When an unsupported (0001) nanosheet of 6 cation layers taken from the wurtzite polymorph of GaN (P6_3mc) (2×2 cell, with 2 × (F⁻ added on the positive face and H⁺ added on the negative face) per 35 Å² cell) is calculated with r2SCAN+rVV10 (remark: not checked against measurements), the interlayer relaxation between cation layers 1 and 2 relative to the bulk (numbered from the positive polar surface) is -0.4 %, the interlayer relaxation between cation layers 2 and 3 relative to the bulk (numbered from the positive polar surface) is -0.5 %, the interlayer relaxation between cation layers 3 and 4 relative to the bulk (numbered from the positive polar surface) is -0.6 %, the interlayer relaxation between cation layers 4 and 5 relative to the bulk (numbered from the positive polar surface) is -0.6 % and the interlayer relaxation between cation layers 5 and 6 relative to the bulk (numbered from the positive polar surface) is -0.5 %.
When a substrate-free Hf0.5Zr0.5O2 film with a thickness of 8 cation layers, cut parallel to the (101) plane of the polar Pca21 crystal (polar axis c, Hf and Zr in alternate planes, with 3 × (O added as a peroxide) on each face per 37 Å² cell) is calculated with r2SCAN+rVV10 (remark: not checked against measurements), the interlayer relaxation between cation layers 1 and 2 relative to the bulk (numbered from the positive polar surface) is -7.6 %, the interlayer relaxation between cation layers 2 and 3 relative to the bulk (numbered from the positive polar surface) is 13.6 %, the interlayer relaxation between cation layers 3 and 4 relative to the bulk (numbered from the positive polar surface) is 4.3 %, the interlayer relaxation between cation layers 4 and 5 relative to the bulk (numbered from the positive polar surface) is -0.9 %, the interlayer relaxation between cation layers 5 and 6 relative to the bulk (numbered from the positive polar surface) is 5.6 % and the interlayer relaxation between cation layers 6 and 7 relative to the bulk (numbered from the positive polar surface) is 0.6 %.